{"formula": "IrFe4", "sg": "#87", "xc": "HSE06", "density of states within about 0.2 eV of the Fermi energy [states/eV per atom]": 0.359, "spin polarization ratio near the Fermi energy [%]": -44.19, "largest local spin magnetic moment μ_spin [μB]": 3.077}
{"formula": "Cr6ZrGe6", "sg": "#191", "case": "(10-11) face, slab thickness = 3.8 Å", "xc": "r2SCAN+rVV10", "density of states within about 0.2 eV of the Fermi energy [states/eV per atom]": 0.468}
{"formula": "TiWTa2C4", "sg": "#119", "case": "(100) face, slab thickness = 6.6 Å", "xc": "PBEsol", "density of states within about 0.2 eV of the Fermi energy [states/eV per atom]": 0.474}
{"formula": "PdNbTiHf", "sg": "#99", "case": "(110) face, slab thickness = 4.6 Å", "xc": "HSE06", "density of states within about 0.2 eV of the Fermi energy [states/eV per atom]": 0.597}
{"formula": "Al3ZnLa3Si2", "sg": "#189", "case": "(10-10) face, slab thickness = 18.7 Å", "xc": "HSE06", "density of states within about 0.2 eV of the Fermi energy [states/eV per atom]": 0.266}
{"formula": "SbNbSe4", "sg": "#12", "case": "2D form, layer count 2", "xc": "PBEsol", "remark": "doubtful: the cells may differ in a second way, such as a distortion that only some of them made, so their differences needn't come from the stated change", "density of states within about 0.2 eV of the Fermi energy [states/eV per atom]": 0.181}
{"formula": "AlCoIr2", "sg": "#156", "case": "(11-20) face, slab thickness = 6.8 Å", "xc": "r²SCAN", "density of states within about 0.2 eV of the Fermi energy [states/eV per atom]": 0.841, "spin polarization ratio near the Fermi energy [%]": -7.46, "largest local spin magnetic moment μ_spin [μB]": 1.952}
{"formula": "RhSn2", "sg": "I4/mcm", "xc": "r2SCAN+SOC", "density of states within about 0.2 eV of the Fermi energy [states/eV per atom]": 0.375}
{"formula": "Rh3Sr2Sb4", "sg": "#69", "case": "(110) face, slab thickness = 10.3 Å", "xc": "HSE06", "density of states within about 0.2 eV of the Fermi energy [states/eV per atom]": 0.309}
{"formula": "VFeGa", "case": "(110) film, about 10 Å thick, with In for the outermost Ga", "xc": "PBEsol", "density of states within about 0.2 eV of the Fermi energy [states/eV per atom]": 0.858, "spin polarization ratio near the Fermi energy [%]": -0.48, "largest local spin magnetic moment μ_spin [μB]": 0.491}
{"formula": "AgPdZr", "sg": "#107", "case": "(110) face, slab thickness = 4.9 Å", "xc": "r2SCAN+SOC", "density of states within about 0.2 eV of the Fermi energy [states/eV per atom]": 0.773}
{"formula": "Nb5Ge", "sg": "#65", "case": "(010) face, slab thickness = 20.3 Å", "xc": "vdW-DF", "density of states within about 0.2 eV of the Fermi energy [states/eV per atom]": 1.011}
{"formula": "Hf2SiAsTe2", "sg": "#115", "case": "2D form, 1-layer", "xc": "PBEsol", "density of states within about 0.2 eV of the Fermi energy [states/eV per atom]": 0.218}
{"formula": "Co7Rh3", "sg": "#38", "xc": "LDA", "density of states within about 0.2 eV of the Fermi energy [states/eV per atom]": 1.275, "spin polarization ratio near the Fermi energy [%]": -9.13, "largest local spin magnetic moment μ_spin [μB]": 1.700}
{"formula": "Au2Pd5Sb", "sg": "#139", "xc": "PBEsol", "density of states within about 0.2 eV of the Fermi energy [states/eV per atom]": 0.433, "G_VRH [GPa]": 45.10, "Hill Young's modulus EH [GPa]": 125.1, "stiffness matrix element C11 [GPa]": 233.3, "stiffness matrix element C12 [GPa]": 145.5, "stiffness matrix element C13 [GPa]": 172.2}
{"formula": "AlZr4C2Sb", "sg": "#187", "xc": "LDA", "density of states within about 0.2 eV of the Fermi energy [states/eV per atom]": 0.381}
{"formula": "ZnCu2PdY4", "case": "(11-20)-oriented film, ~7 Å thick ({110} of the parent cubic lattice), outermost Cu replaced by Au", "xc": "MS-PBEl", "density of states within about 0.2 eV of the Fermi energy [states/eV per atom]": 0.818}
{"formula": "CaPdAs2", "sg": "Cmcm", "case": "(001) surface, 4.6 Å film", "xc": "optB88-vdW", "density of states within about 0.2 eV of the Fermi energy [states/eV per atom]": 0.564}
{"formula": "NbPd2", "sg": "I4/mmm", "xc": "HSEsol", "density of states within about 0.2 eV of the Fermi energy [states/eV per atom]": 0.400, "Fermi-surface average of vF [10⁵ m/s]": 5.217}
{"formula": "SnAu2Ba", "sg": "#166", "xc": "r2SCAN+SOC", "density of states within about 0.2 eV of the Fermi energy [states/eV per atom]": 0.408, "Fermi-surface average of vF [10⁵ m/s]": 7.256}
{"formula": "AgRuTi4", "sg": "#123", "case": "(110) face, slab thickness = 4.2 Å", "xc": "HSEsol", "density of states within about 0.2 eV of the Fermi energy [states/eV per atom]": 0.634}
{"formula": "Sn6CuLa2", "sg": "#38", "case": "(010) face, slab thickness = 4.5 Å", "xc": "PBEsol", "remark": "doubtful", "density of states within about 0.2 eV of the Fermi energy [states/eV per atom]": 0.646}
{"formula": "AgAuPd", "case": "(100)-oriented film, thickness: approx. 9 Å, indexing: ordered cell, substitution: Cd for outermost Ag", "xc": "HSE06", "density of states within about 0.2 eV of the Fermi energy [states/eV per atom]": 0.276}
{"formula": "BiSn2Zn", "sg": "#160", "case": "(11-20) face, slab thickness = 8.7 Å", "xc": "r²SCAN", "remark": "doubtful", "density of states within about 0.2 eV of the Fermi energy [states/eV per atom]": 0.410}
{"formula": "Al4CoIr2", "sg": "#166", "xc": "optB86b-vdW", "density of states within about 0.2 eV of the Fermi energy [states/eV per atom]": 0.536}
{"formula": "SnRu5Ti4", "sg": "#123", "case": "(101) face, slab thickness = 9.0 Å", "xc": "PBEsol", "density of states within about 0.2 eV of the Fermi energy [states/eV per atom]": 0.491}
{"formula": "CaAg2In", "sg": "P63/mmc", "case": "(10-10) surface, 12.3 Å film", "xc": "r2SCAN+D4", "density of states within about 0.2 eV of the Fermi energy [states/eV per atom]": 0.441}
{"formula": "AlGaZn2Ca", "sg": "#44", "case": "(100) face, slab thickness = 6.1 Å", "xc": "vdW-DF-cx", "density of states within about 0.2 eV of the Fermi energy [states/eV per atom]": 0.564}
{"formula": "In4Au3Sb2", "sg": "#71", "case": "(010) face, slab thickness = 7.0 Å", "xc": "mBEEF", "remark": "doubtful: the cell's symmetry or starting geometry may have kept it from a lower structure", "density of states within about 0.2 eV of the Fermi energy [states/eV per atom]": 0.412}
{"formula": "NiTiSc", "sg": "#189", "case": "(10-10) face, slab thickness = 14.5 Å", "xc": "PBEsol", "density of states within about 0.2 eV of the Fermi energy [states/eV per atom]": 1.008}
{"formula": "Al2YLa", "sg": "#123", "case": "(110) face, slab thickness = 10.3 Å", "xc": "r2SCAN+rVV10", "density of states within about 0.2 eV of the Fermi energy [states/eV per atom]": 0.552}
{"formula": "Au5Zn2Al2", "sg": "C2/m", "case": "(001) surface, 15.5 Å film", "xc": "HSE06", "density of states within about 0.2 eV of the Fermi energy [states/eV per atom]": 0.215}